{"formula": "gas-phase dissociative ionization e⁻ + SeHPh → SeH⁺ + Ph + 2 e⁻", "xc": "PBE0-D3(BJ)//ωB97X-D3(BJ)", "remark": "not checked against measurements", "Eth (thermochemical, 0 K) [eV]": 12.93}
{"formula": "the gas-phase dissociative ionization e⁻ + Ga(AsH3) → Ga⁺ + AsH3 + 2 e⁻", "xc": "ωB97M-V//ωB97X-D3(BJ)", "remark": "not checked against measurements", "Eth (thermochemical, 0 K) [eV]": 6.00}
{"formula": "dissociative electron attachment to gas-phase SiHFBrI yielding H⁻ and SiFBrI", "xc": "B2GP-PLYP-D3(BJ)//ωB97X-D3(BJ)", "remark": "not checked against measurements", "Eth (thermochemical, 0 K) [eV]": 3.19}
{"formula": "the gas-phase ion-pair formation e⁻ + BMe(OMe) → BMe⁺ + OCH3⁻ + e⁻", "xc": "PBE0-D3(BJ)//ωB97X-D3(BJ)", "remark": "not checked against measurements", "Eth (thermochemical, 0 K) [eV]": 11.96}
{"formula": "reaction CoCl₂(OH)(g) + e⁻ → CoCl(OH)⁺(g) + Cl(g) + 2e⁻", "xc": "ωB97M-V//ωB97X-D3(BJ)", "remark": "not checked against measurements", "Eth (thermochemical, 0 K) [eV]": 12.01}
{"formula": "the gas-phase dissociative ionization e⁻ + GeH2(PMe3) → GeH(PMe3) + H⁺ + 2 e⁻", "xc": "PBE0-D3(BJ)//ωB97X-D3(BJ)", "remark": "not checked against measurements", "Eth (thermochemical, 0 K) [eV]": 16.47}
{"formula": "the gas-phase dissociative ionization e⁻ + VOBr → VO⁺ + Br + 2 e⁻", "xc": "r2SCAN-D4//ωB97X-D3(BJ)", "remark": "not checked against measurements", "Eth (thermochemical, 0 K) [eV]": 11.28}
{"formula": "the gas-phase ion-pair formation e⁻ + POCl2 → POCl⁺ + Cl⁻ + e⁻", "xc": "ωB97M-V//ωB97X-D3(BJ)", "remark": "not checked against measurements", "Eth (thermochemical, 0 K) [eV]": 9.01}